Calculations on HgCs2Se (Pm-3m) with DFT-PBE yield a volume per atom of 45.7 Å3/atom.
Calculations on ordered ZnTe0.75S0.25 (Cm) (under uniaxial strain of +3% in the [010] direction) with HSE06@PBE yield a calculated minimum direct band gap of 1.403 eV.
Calculations on TiSi2O6 (C222) (in the unit cell of SnSi2O6) with DFT-PBEsol yield an average nearest-neighbor distance of 1.661 Å and an average nearest-neighbor distance at the 4-coordinate Ti site of 1.815 Å.
With PET-OMat-S (machine-learned potential), we obtain for AlWNbC (P-6m2) (at 8 GPa) a volume per atom of 13.6 Å3/atom.
Calculations on MnSeO4 (Pnma) with rev-vdW-DF2 (remark: not the ground state) yield a maximum local spin moment of 4.418 Bohr magnetons. Measurements on MnSeO4 (Pnma) find an ordered moment of 4.95 μB (β, ZnSO4 type, for Mn, 5 K, neutron diffraction).
With DFT-HSE06, we obtain for a 2D sheet of GeBiSbTe4 (in-plane strain: +2.4%, biaxial) a calculated electronic band gap of 0.39 eV.
With DFT (LDA), we obtain for TiSi2GeO8 (P-1) (remark: doubtful) an electron effective mass m* of 1.94 m0.
Calculations on ZrO2 (P42/nmc) (-3% biaxial strain in the (100) plane) with PET-MAD-S 1.6 (machine-learned potential) yield a strain energy E_s of 20.53 meV atom⁻¹ and a half-trace of the in-plane stress tensor (compression negative) of -10.31 GPa.
With DFT-PBEsol, we obtain for tetragonal TiBaO3 (-0.5% equibiaxial strain in (100)) a strain energy E_s of 0.506 meV atom⁻¹ and a half-trace of the in-plane stress tensor (compression negative) of -1.278 GPa.
Calculations on SnCuNi2 (Ama2) (+0.5% equibiaxial strain in (001)) with DFT-PBEsol yield a density of states N(E) averaged over approximately E_F ± 0.2 eV of 0.587 states/eV per atom, a strain energy E_s of 0.528 meV atom⁻¹ and a half-trace of the in-plane stress tensor (compression negative) of 1.256 GPa.
Calculations on ordered Sn0.5Ge0.5 (Pmma) (under uniaxial strain of -1.6% in the [100] direction) with PET-OMAD-S (machine-learned potential) yield a volume per atom of 28.4 Å3/atom.
Calculations on Al2GaF9 (P-3m1) with PET-MAD-S 1.6 (machine-learned potential) yield a ΔH_f of -3.54 eV per atom.